First-principles data

- Au4Al3 in I4/mmm, +5.4% shear strain between [110] and [001]: EAM (force field) (remark: doubtful: it relaxed to a cell whose proportions differ from the given one's by over 8%) frequency of the lowest Γ-point optical mode (negative values denote imaginary frequencies) 40.35 cm⁻¹
- CsCuC₂ in #123: HSE06 frequency of the lowest Γ-point optical mode (negative values denote imaginary frequencies) 32.35 cm⁻¹
- PdAu₅ in #65, at the lattice parameters of NiAu₅: r2SCAN frequency of the lowest Γ-point optical mode (negative values denote imaginary frequencies) 78.24 cm⁻¹
- In2P2S2Te5Se in P1, +1% uniaxial strain along [010]: r2SCAN frequency of the lowest Γ-point optical mode (negative values denote imaginary frequencies) 29.26 cm⁻¹
- C40 tantalum disilicide: PBEsol frequency of the lowest Γ-point optical mode (negative values denote imaginary frequencies) 105.4 cm⁻¹
- Ni2AuGa in P4/mmm: HSE12s frequency of the lowest Γ-point optical mode (negative values denote imaginary frequencies) 92.55 cm⁻¹
- NbSi in #62: HSE06 frequency of the lowest Γ-point optical mode (negative values denote imaginary frequencies) 131.9 cm⁻¹
- B2 CoGa in Pm-3m, +2.25% shear strain between [001] and [110]: optB88-vdW frequency of the lowest Γ-point optical mode (negative values denote imaginary frequencies) 211.2 cm⁻¹
- XA-type Fe₂CoSi, +1.5% biaxial strain parallel to (001), zero out-of-plane strain: r2SCAN frequency of the lowest Γ-point optical mode (negative values denote imaginary frequencies) 253.7 cm⁻¹
- BaLaAgS₃ in #63: r2SCAN frequency of the lowest Γ-point optical mode (negative values denote imaginary frequencies) 48.24 cm⁻¹
- HfTiSn2C4 in P3m1: r2SCAN+D3(BJ) frequency of the lowest Γ-point optical mode (negative values denote imaginary frequencies) 64.60 cm⁻¹, ε∞ (isotropic average) 10.77, polarization-averaged long-wavelength refractive index 3.282
- BiCuOS in P4/nmm: MACE-MPA-0 (machine-learned potential) frequency of the lowest Γ-point optical mode (negative values denote imaginary frequencies) 47.68 cm⁻¹
- NbPdS₂ in #187: PET-OMat-S (machine-learned potential) frequency of the lowest Γ-point optical mode (negative values denote imaginary frequencies) 79.88 cm⁻¹
- RhIn₂ in #225: PET-MAD-S 1.6 (machine-learned potential) frequency of the lowest Γ-point optical mode (negative values denote imaginary frequencies) 143.7 cm⁻¹
- CaGa₂Si₂ in #164: HSE06 frequency of the lowest Γ-point optical mode (negative values denote imaginary frequencies) 43.88 cm⁻¹
- Pb2P2Te5 in P-3m1: LDA frequency of the lowest Γ-point optical mode (negative values denote imaginary frequencies) 34.81 cm⁻¹
- Ta₃Nb₄ in #139: HSEsol frequency of the lowest Γ-point optical mode (negative values denote imaginary frequencies) 33.90 cm⁻¹
- B₄P₂AsSb in #25: PBEsol frequency of the lowest Γ-point optical mode (negative values denote imaginary frequencies) 134.0 cm⁻¹
- Rh2CdGa3 in Fmmm: PET-MAD-S 1.6 (machine-learned potential) frequency of the lowest Γ-point optical mode (negative values denote imaginary frequencies) -44.21 cm⁻¹
- Zr₂Ir₃Cd₂ in #166, uniaxial [1-100] strain of +2.4%, laterally clamped: PET-OMat-S (machine-learned potential) frequency of the lowest Γ-point optical mode (negative values denote imaginary frequencies) 59.96 cm⁻¹
- ScNiSn in F-43m: LDA frequency of the lowest Γ-point optical mode (negative values denote imaginary frequencies) 179.1 cm⁻¹
- Sc₆Sb₂PS₃ in #12: r2SCAN frequency of the lowest Γ-point optical mode (negative values denote imaginary frequencies) 97.32 cm⁻¹
- β-GaS in P63/mmc: LDA frequency of the lowest Γ-point optical mode (negative values denote imaginary frequencies) 24.79 cm⁻¹
- TaNbSn in I4mm: PET-OMat-S (machine-learned potential) frequency of the lowest Γ-point optical mode (negative values denote imaginary frequencies) 141.0 cm⁻¹